First-principles data

Cu5Cd2Al in I4/mmm
functional: r2SCAN+SOC
density of states within about 0.2 eV of the Fermi level: 0.230 states/eV per atom

Co₂CuPd₂ in I4mm
functional: HISS
density of states within about 0.2 eV of the Fermi level: 0.336 states/eV per atom
spin polarisation near the Fermi level: -36.52 %
largest spin moment on one atom: 2.085 μB

Ag₃Ni₄Si in P4/mmm, at p = 9 GPa
functional: r2SCAN
lattice constant a: 2.702 Å
lattice constant c: 13.57 Å
density: 9.832 g/cm³
mean distance to the nearest neighbour: 2.502 Å
mean distance from the Ag site to its 12 nearest neighbours: 2.664 Å

CoNb₅W₄ in P4/mmm
functional: PBEsol
density of states within about 0.2 eV of the Fermi level: 0.744 states/eV per atom

BiLa₆S₆Sb in Cm
functional: MACE-MPA-0 (machine-learned potential)
volume: 33.8 Å³ per atom

PtW₃ in Pm3̄n, (001) plane strained biaxially by -1%
functional: HSE06
calculated band gap: 0.00 eV

LiLuS₂ in R3̄m, (0001) plane strained biaxially by -3%
functional: PBEsol
calculated smallest direct gap: 2.719 eV

InRu₄Sc₅ in P4/mmm
functional: PBEsol
density of states within about 0.2 eV of the Fermi level: 0.625 states/eV per atom
shear modulus (Hill average): 54.41 GPa
Young's modulus (Hill average): 142.3 GPa
elastic constant C11: 235.6 GPa
elastic constant C12: 82.12 GPa
elastic constant C13: 85.54 GPa

MgPb₃SnTe₅ in R3̄m, R3m ordering, 14% unlike pairs
functional: HSE06
remark: doubtful: it includes the strain energy of another functional's geometry
energy relative to the R3m order with 29% unlike pairs: -1.004 meV/atom

AlCdCuTe₃ in Cm
functional: PBEsol
transverse speed of sound in a polycrystal: 1.913 km/s
elastic Debye temperature: 207.3 K

MgNi₂O₃ in Cmmm
functional: PET-OMat-S (machine-learned potential)
lowest optical phonon at the zone centre (negative if imaginary): -249.6 cm⁻¹

BaSnO2 in Pmmn
functional: HSE06
onset of strong absorption (10 per μm): 2.172 eV
reflectance at 589 nm: 22.42 %
refractive index at 589 nm: 2.782
extinction coefficient at 589 nm: 0.201
refractive index at 193 nm: 2.131
extinction coefficient at 193 nm: 0.932

AgFeBr2I2 in C2
functional: HSE06
mean distance from the Ag site to its 4 nearest neighbours: 2.796 Å

La₂P₃Pd₄ in I4̄m2
functional: r2SCAN
volume: 18.9 Å³ per atom

MgHf5 in P-62m
functional: MACE-MPA-0 (machine-learned potential)
volume: 22.1 Å³ per atom

RuSc₆Se₂ in P6̄2m, at p = 6 GPa
functional: LDA
density of states within about 0.2 eV of the Fermi level: 0.960 states/eV per atom

Mg3Hg5S8 in R3m
functional: r2SCAN
hole mass (harmonic mean over directions): 0.375 m_e

WSe2 in P-6m2, -1.5% biaxial strain in the (0001) plane
functional: HSE06+D3
mean electron effective mass: 0.44 electron masses

GdRbTe₂ in R3̄m, at the lattice parameters of RbCeTe₂
functional: M05-2X
largest spin moment on one atom: 7.017 μB

C₆GeSi₅ in P4̄m2
functional: PBEsol
shear modulus (Hill average): 180.3 GPa
Young's modulus (Hill average): 422.8 GPa
elastic constant C11: 491.4 GPa
elastic constant C12: 22.34 GPa
elastic constant C13: 133.9 GPa

ordered Mg₀.₄Hg₀.₆Te in I4̄m2
functional: WC
calculated band gap: 0.48 eV

Cu₂Pt₉Ti in I4/mmm, I4/mmm ordering, 67% unlike pairs
functional: r2SCAN
volume: 14.7 Å³ per atom

BaFLiSe in P4/nmm
functional: HSE06
mean electron effective mass: 0.59 electron masses

epsilon-tellurium tetraiodide, (001) plane strained biaxially by -1.2%
functional: HSE06+D3
strain normal to the (001) plane: 0.763 %

stannite CdCu₂SiTe₄ in I4̄2m, (110) plane strained biaxially by +2.4%
functional: HSE06
lattice constant a: 6.184 Å
lattice constant c: 12.19 Å
density: 5.548 g/cm³
mean distance to the nearest neighbour: 2.608 Å
shortest distance from Cd to its first shell of neighbours: 2.851 Å
longest distance from Cd to its first shell of neighbours: 2.895 Å
measured: unstrained CdCu2SiTe4 (tetragonal, I-42m): a = 6.073 Å, density = 5.8811 g/cm³ (calculated from X-ray cell)

Ti4Se3S in C2
functional: PBEsol
volume: 15.9 Å³ per atom

Cl₆CrRbV in P3̄1c, (0001) plane strained biaxially by +1.5%
functional: HSE06
lattice constant a: 6.412 Å
lattice constant c: 14.64 Å
density: 2.555 g/cm³
mean distance to the nearest neighbour: 2.489 Å
shortest distance from Cl to its first shell of neighbours: 2.369 Å
longest distance from Cl to its first shell of neighbours: 2.505 Å

C₄H₈CuN₂O₄ in P2₁/c, at p = 2 GPa
functional: rVV10
net magnetic moment: 0.05 μB per atom

In₂Mg₂PdPtZr₂ in P4̄m2
functional: PBEsol
formation energy: -0.51 eV per atom

TaZn₇ in Fm3̄m, uniaxial ε_[111] = +3%, ε⊥ = 0
functional: r2SCAN
mean distance to the nearest neighbour: 2.756 Å
shortest distance from Ta to its first shell of neighbours: 2.756 Å
longest distance from Ta to its first shell of neighbours: 2.812 Å

CCrN₂V₂ in Fmmm
functional: HSE06
net magnetic moment: 0.16 μB per atom

Cs₂PbS₄Zn₂ in C2/m
functional: HSE06
volume: 28.2 Å³ per atom